Simulation summary

DFT (PBEsol) run on Ge₃O₈Si [C2] finished: G_H = 26.34 GPa, E_Hill = 52.93 GPa, energy of mixing ΔE_mix (reference states: SiO₂ and GeO₂, both in space group P41212) = 7.060 meV atom⁻¹
GFN1-xTB (tight binding) run on Al₃As₃Ga₂InP₃ [P1] finished: G_H = 26.84 GPa, E_Hill = 70.58 GPa, maximum phonon frequency at Γ (simulation cell) = 401.8 cm⁻¹, Poisson's ratio (Voigt–Reuss–Hill average) = 0.315, empirical-model Hv = 4.052 GPa, polycrystalline longitudinal elastic wave velocity v_l = 4.990 km/s
MACE-MPA-0+D3(BJ) (machine-learned potential) run on AlLa₂O₆Sc [R3̄] finished: G_H = 79.40 GPa, E_Hill = 207.9 GPa, maximum phonon frequency at Γ (simulation cell) = 701.8 cm⁻¹
PET-OMat-S (machine-learned potential) run on B₆GaInSb₈ [Amm2] finished: G_H = 46.56 GPa, E_Hill = 115.8 GPa, maximum phonon frequency at Γ (simulation cell) = 571.5 cm⁻¹, energy of mixing ΔE_mix (reference states: InB₃Sb₄ and GaB₃Sb₄, both in space group Pmm2) = 7.066 meV atom⁻¹, Poisson's ratio (Voigt–Reuss–Hill average) = 0.243, empirical-model Hv = 7.030 GPa
DFT (PBEsol) run on Ga₃InP₂Sb₂ [Cm] finished: G_H = 35.11 GPa, E_Hill = 88.46 GPa, maximum phonon frequency at Γ (simulation cell) = 351.5 cm⁻¹, Poisson's ratio (Voigt–Reuss–Hill average) = 0.260, empirical-model Hv = 5.301 GPa, polycrystalline longitudinal elastic wave velocity v_l = 4.585 km/s
PET-OMat-S (machine-learned potential) run on HfWN2 [P-6] finished: G_H = 150.1 GPa, E_Hill = 382.6 GPa, elastic constant C11 = 455.4 GPa, elastic constant C12 = 218.7 GPa, elastic constant C13 = 152.9 GPa, elastic constant C33 = 585.9 GPa
SevenNet-l3i5 (machine-learned potential) run on Al₂AsGa₃P₄ [Imm2] finished: G_H = 38.89 GPa, E_Hill = 99.52 GPa, Poisson's ratio (Voigt–Reuss–Hill average) = 0.280, empirical-model Hv = 5.872 GPa, polycrystalline longitudinal elastic wave velocity v_l = 5.937 km/s, transverse sound velocity v_t of the polycrystalline aggregate = 3.284 km/s
MACE-MPA-0 (machine-learned potential) run on Ge₈SiSn₃ [P31m] finished: G_H = 31.25 GPa, E_Hill = 80.31 GPa, maximum phonon frequency at Γ (simulation cell) = 307.1 cm⁻¹, energy of mixing ΔE_mix (reference states: SnGe₃ and SnSi₃, both in space group P3m1) = 2.014 meV atom⁻¹, Poisson's ratio (Voigt–Reuss–Hill average) = 0.285, empirical-model Hv = 4.719 GPa
DFT (PBEsol) run on Pt₃S₂Se₄ [C2/m] (remark: doubtful) finished: G_H = 31.00 GPa, E_Hill = 77.98 GPa, Poisson's ratio (Voigt–Reuss–Hill average) = 0.258, polycrystalline longitudinal elastic wave velocity v_l = 3.193 km/s, transverse sound velocity v_t of the polycrystalline aggregate = 1.824 km/s, Debye characteristic temperature from elastic data = 225.7 K
PET-OMat-S (machine-learned potential) run on Hf4ZrC2N3 [Imm2] finished: G_H = 161.6 GPa, E_Hill = 396.2 GPa
MACE-MPA-0 (machine-learned potential) run on N₆NbW₂Zr₃ [Cm] finished: G_H = 99.30 GPa, E_Hill = 265.4 GPa, maximum phonon frequency at Γ (simulation cell) = 515.7 cm⁻¹, Poisson's ratio (Voigt–Reuss–Hill average) = 0.336, polycrystalline longitudinal elastic wave velocity v_l = 6.412 km/s, transverse sound velocity v_t of the polycrystalline aggregate = 3.185 km/s
DFT (PBE) run on PbSSnTe [R3m] finished: G_H = 9.04 GPa, E_Hill = 24.90 GPa, elastic constant C11 = 66.39 GPa, elastic constant C12 = 27.48 GPa, elastic constant C13 = 22.26 GPa
GFN1-xTB (tight binding) run on GeSi₂Sn [Fmm2] finished: G_H = 22.16 GPa, E_Hill = 60.31 GPa, energy of mixing ΔE_mix (reference states: SnSi₃ and SnGe₃, both in space group Fmm2) = -122.3 meV atom⁻¹, Poisson's ratio (Voigt–Reuss–Hill average) = 0.361, empirical-model Hv = 3.346 GPa, polycrystalline longitudinal elastic wave velocity v_l = 5.067 km/s
rigid-ion Morse (force field) run on tetralithium silicate (Li₄SiO₄) [Cmcm] finished: G_H = 44.23 GPa, E_Hill = 118.2 GPa, maximum phonon frequency at Γ (simulation cell) = 911.5 cm⁻¹, Poisson's ratio (Voigt–Reuss–Hill average) = 0.336, polycrystalline longitudinal elastic wave velocity v_l = 8.643 km/s, transverse sound velocity v_t of the polycrystalline aggregate = 4.297 km/s [observed: Li4SiO4 (P21/m): Young's modulus 138 GPa (ceramic), Poisson's ratio 0.24 (polycrystal, 293 K, 10% porosity)]
SevenNet-0 (machine-learned potential) run on HfZr2Ti3NiAl2 [Amm2] finished: G_H = 17.44 GPa, E_Hill = 49.48 GPa, maximum phonon frequency at Γ (simulation cell) = 276.3 cm⁻¹, energy of mixing ΔE_mix (reference states: Hf₃Ti₃NiAl₂ and Zr₃Ti₃NiAl₂, both in space group Amm2) = 9.399 meV atom⁻¹
DFT (PBEsol) run on Sn2GeSeTe2 [P3m1] finished: G_H = 28.93 GPa, E_Hill = 71.11 GPa, elastic constant C11 = 91.49 GPa, elastic constant C12 = 22.00 GPa, elastic constant C13 = 29.88 GPa